Computed values

crystal; space group; functional; result
MgMnAsO6; P-31c; r²SCAN+U; "n(Mn 3d) per atom summed over filled states 4.8; occupied Mn 3d band centre relative to EF -4.01 eV; n(As 4s) per atom summed over filled states 0.6; occupied As 4s band centre relative to EF -9.28 eV; n(As 4p) per atom summed over filled states 1.1; occupied As 4p band centre relative to EF -5.61 eV"
MgBe2F6; C2/c; DFT-r2SCAN; "n(F 2p) per atom summed over filled states 5.7; VBM-referenced center of mass of the occupied F 2p partial DOS -1.72 eV"
Tl2Hg2PdCl8; C2/m; r²SCAN+rVV10; "n(Tl 6s) per atom summed over filled states 2.0; VBM-referenced center of mass of the occupied Tl 6s partial DOS -3.22 eV; n(Tl 6p) per atom summed over filled states 0.8; n(Hg 5d) per atom summed over filled states 9.9; VBM-referenced center of mass of the occupied Hg 5d partial DOS -6.28 eV; n(Pd 4d) per atom summed over filled states 8.8"
Zr2Ni3Si; P6_3/mmc; DFT-r2SCAN; "n(Zr 4d) per atom summed over filled states 3.2; occupied Zr 4d band centre relative to EF -2.67 eV; n(Ni 3d) per atom summed over filled states 8.8; occupied Ni 3d band centre relative to EF -2.46 eV; n(Si 3p) per atom summed over filled states 3.2; occupied Si 3p band centre relative to EF -4.07 eV"
Ni3Sb5Te; P2/m; DFT-r2SCAN; "n(Te 5s) per atom summed over filled states 1.8; occupied Te 5s band centre relative to EF -12.13 eV; n(Te 5p) per atom summed over filled states 4.2; occupied Te 5p band centre relative to EF -3.97 eV"
Sr3Cu2Zn9; Immm; DFT-r2SCAN; "n(Cu 3d) per atom summed over filled states 9.8; occupied Cu 3d band centre relative to EF -3.03 eV; n(Zn 3d) per atom summed over filled states 10; occupied Zn 3d band centre relative to EF -7.43 eV"
Y3RhPt2Zn3; P-62m; DFT-r2SCAN; "n(Y 4d) per atom summed over filled states 2.2; occupied Y 4d band centre relative to EF -2.83 eV; n(Rh 4d) per atom summed over filled states 8.7; occupied Rh 4d band centre relative to EF -2.37 eV; n(Pt 5d) per atom summed over filled states 9.1; occupied Pt 5d band centre relative to EF -3.65 eV"
Y3Rh7Pt2; R-3m; DFT-r2SCAN; "n(Y 4d) per atom summed over filled states 1.9; occupied Y 4d band centre relative to EF -2.50 eV; n(Rh 4d) per atom summed over filled states 8.3; occupied Rh 4d band centre relative to EF -2.54 eV; n(Pt 5d) per atom summed over filled states 8.9; occupied Pt 5d band centre relative to EF -3.40 eV"
Ni2PdPt3; P4/mmm; DFT-r2SCAN; "n(Ni 3d) per atom summed over filled states 8.7; occupied Ni 3d band centre relative to EF -2.21 eV; n(Pd 4d) per atom summed over filled states 9.3; occupied Pd 4d band centre relative to EF -2.73 eV; n(Pt 5d) per atom summed over filled states 9.0; occupied Pt 5d band centre relative to EF -3.51 eV"
La3Cu3Ag; C2/m; DFT-r2SCAN; "n(Ag 4d) per atom summed over filled states 9.7; occupied Ag 4d band centre relative to EF -5.55 eV"
La4AuGeN; Cmcm; DFT-r2SCAN; "n(Ge 4s) per atom summed over filled states 1.4; occupied Ge 4s band centre relative to EF -7.84 eV; n(Ge 4p) per atom summed over filled states 3.1; occupied Ge 4p band centre relative to EF -1.60 eV; n(N 2p) per atom summed over filled states 3.9; occupied N 2p band centre relative to EF -3.05 eV"
ScCoRuP2; I-4m2; DFT-r2SCAN; "n(P 3p) per atom summed over filled states 3.6; occupied P 3p band centre relative to EF -5.80 eV"